According to r²SCAN-D4//ωB97X-D3(BJ), the gas-phase ion-pair formation e⁻ + ZrCpF2 → ZrCpF⁺ + F⁻ + e⁻ (remark: not checked against measurements) has an E$_{th}$ (thermochemical, 0 K) of 9.56 eV.
According to ωB97M-V//ωB97X-D3(BJ), the gas-phase dissociative electron attachment e⁻ + Ir(MeCp)(CO) → Ir(CO)⁻ + MeCp (remark: not checked against measurements; a ground state's spin is unsure) has an E$_{th}$ (thermochemical, 0 K) of 2.27 eV.
According to r²SCAN-D4//ωB97X-D3(BJ), dissociative ionization of gaseous BrO$_{2}$ into BrO + O⁺ + 2 e⁻ by electron impact (remark: not checked against measurements) has an E$_{th}$ (thermochemical, 0 K) of 16.04 eV.
At the ωB97M-V//ωB97X-D3(BJ) level, the gas-phase dissociative ionization e⁻ + AlCl2(Me-amd) → AlCl2 + Me-amd⁺ (rearranged) + 2 e⁻ (Me-amd: N,N'-dimethylacetamidinato) (remark: not checked against measurements) shows an E$_{th}$ (thermochemical, 0 K) of 13.56 eV.
At the ωB97M-V//ωB97X-D3(BJ) level, the gas-phase dissociative ionization e⁻ + n-C6H14 → nBu⁺ (rearranged) + C2H5 + 2 e⁻ (parent molecule: hexane) shows an E$_{th}$ (thermochemical, 0 K) of 10.67 eV.
At the r²SCAN-D4//ωB97X-D3(BJ) level, dissociative attachment of an electron to an isolated Ga(C3H5) molecule to give the allyl anion and atomic gallium (remark: not checked against measurements) shows an E$_{th}$ (thermochemical, 0 K) of 1.85 eV.
At the CCSD(T)//ωB97X-D3(BJ) level, the gas-phase dissociative electron attachment e⁻ + norbornadiene → C7H7 (SMILES C1=CC2C=C[C]1C2) + H⁻ (parent molecule: bicyclo[2.2.1]hepta-2,5-diene) (remark: not checked against measurements) shows an E$_{th}$ (thermochemical, 0 K) of 3.92 eV.
According to r²SCAN-D4//ωB97X-D3(BJ), the gas-phase dissociative electron attachment e⁻ + Ru(allyl)I(CO)3 → Ru(allyl)(CO)3⁻ + I (remark: not checked against measurements) has an E$_{th}$ (thermochemical, 0 K) of 0.22 eV.
According to ωB97M-V//ωB97X-D3(BJ), the fragmentation of gaseous W(OH)4 into W(OH)3 and OH⁻ upon electron capture (remark: not checked against measurements; a ground state's spin is unsure) has an E$_{th}$ (thermochemical, 0 K) of 2.74 eV.
According to r²SCAN-D4//ωB97X-D3(BJ), the gas-phase dissociative ionization e⁻ + InMe3(NCMe) → InMe2(NCMe) + CH3⁺ + 2 e⁻ (NCMe: acetonitrile) (remark: not checked against measurements) has an E$_{th}$ (thermochemical, 0 K) of 12.66 eV.
According to CCSD(T)//ωB97X-D3(BJ), the gas-phase dissociative ionization e⁻ + PCl2(NEtMe) → PCl2 + NEtMe⁺ (rearranged) + 2 e⁻ (remark: not checked against measurements) has an E$_{th}$ (thermochemical, 0 K) of 8.36 eV.
According to ωB97M-V//ωB97X-D3(BJ), the gas-phase DI channel e⁻ + CH$_{2}$F → 2e⁻ + CH$_{2}$⁺ + F (remark: not checked against measurements) has an E$_{th}$ (thermochemical, 0 K) of 15.44 eV.